Simulation summary

NiCu₂Al [I4/mmm] by OFR2 (remark: doubtful: it includes the strain energy of another functional's geometry) -> heat of formation -0.3 eV atom⁻¹
CrB-type LaGa by r2SCAN+SOC (remark: doubtful: it includes the strain energy of another functional's geometry) -> heat of formation -0.7 eV atom⁻¹
ordered BaAgAs₀.₅Sb₀.₅ [P-6m2], substitutional tellurium on the arsenic site, 1/4 substitution by r2SCAN+SOC -> ΔE_sub -0.1 eV
CaY3 [P-6m2], (11-20) surface, 3.6 Å film by HSE06 (remark: doubtful: it includes the strain energy of another functional's geometry) -> surface energy 0.9 J m⁻²
TiWO₃(100) surface [C2/m], 10.4 Å thick film by PBEsol+DMFT -> maximum dynamically screened moment of a d shell in the paramagnetic state 0.405 μB, highest instantaneous on-site magnetic moment of the d electrons 1.418 μB, quasiparticle mass renormalization 1.328
TaW₂Mo [F-43m], neutral molybdenum vacancy defect, 32-atom cell, chemical potentials of the pure elements by PET-MAD-S 1.6 (machine-learned potential) -> formation enthalpy 3.0 eV
Si₃₁Cl [R3m] by HSE06 -> theoretical HOMO-LUMO gap 0.000 eV, maximum local spin moment 0.087 μB
Sc3HfSn2C2 [P3m1], neutral C vacancy (next to 3 Hf and 3 Sc), 32-atom cell by r2SCAN -> average outward breathing displacement of the defect's nearest neighbours 0.073 Å, maximum host-atom displacement 0.079 Å
Ti₃TaW₄ [Cmm2] by EAM (force field) -> V/N 17 Å3/atom
ordered RbCl₀.₈I₀.₂(100) surface [C2/m], 13.6 Å thick film by r2SCAN -> surface energy 0.2 J m⁻²
Ca₄ZrPd₅ [P4/mmm] by r2SCAN -> V/N 21 Å3/atom
KSrBr₃ [R-3], neutral strontium vacancy defect, 30-atom cell, chemical potentials of the pure elements by vdW-DF3-opt2 (remark: doubtful: it includes the strain energy of another functional's geometry) -> formation enthalpy 7.8 eV